DFT results

monoclinic In₃NAsSb (space group Cm, no. 8) was studied in DFT (PBEsol), where its lowest optical phonon frequency at Γ (imaginary shown as negative) equals 39.93 1/cm.

orthorhombic Fr₂Te₃ (space group Cmc2₁, no. 36) was studied in DFT (PBEsol), where its lowest optical phonon frequency at Γ (imaginary shown as negative) equals 25.60 1/cm.

Within SevenNet-0 (machine-learned potential), YTlSSe (space group P63mc) is found to have a lowest optical phonon frequency at Γ (imaginary shown as negative) of 25.00 1/cm.

Within DFT (PBEsol), orthorhombic Y₆RuRh₅ (space group Cmmm, no. 65) is found to have a lowest optical phonon frequency at Γ (imaginary shown as negative) of 88.18 1/cm.

rhombohedral Fe₆ZrGe₄ (space group R3̄m, no. 166) was studied in DFT (PBEsol) (remark: not the ground state), where its lowest optical phonon frequency at Γ (imaginary shown as negative) equals 83.41 1/cm.

tetragonal HfPdCuSi₂ (space group I4̄m2, no. 119) was studied in PET-OMat-S (machine-learned potential), where its lowest optical phonon frequency at Γ (imaginary shown as negative) equals 104.6 1/cm.

Within DFT (PBEsol), In5NP3As (space group R3m) is found to have a lowest optical phonon frequency at Γ (imaginary shown as negative) of 32.78 1/cm.

rhombohedral AgSnBi (space group R3̄m, no. 166) was studied in DFT (PBEsol), where its lowest optical phonon frequency at Γ (imaginary shown as negative) equals 37.09 1/cm.

Within MACE-MPA-0 (machine-learned potential), Zr2Ni4GaSb (space group P-3m1) is found to have a lowest optical phonon frequency at Γ (imaginary shown as negative) of 100.2 1/cm.

Within DFT (PBEsol), cubic TiWMoAl (space group F4̄3m, no. 216) is found to have a lowest optical phonon frequency at Γ (imaginary shown as negative) of 127.1 1/cm.

Au3In3Sn (space group R-3) was studied in DFT (PBEsol), where its lowest optical phonon frequency at Γ (imaginary shown as negative) equals 23.41 1/cm.

tetragonal Ta₄MoCr (space group P4/mmm, no. 123) was studied in PET-OMat-S (machine-learned potential), where its lowest optical phonon frequency at Γ (imaginary shown as negative) equals 45.55 1/cm.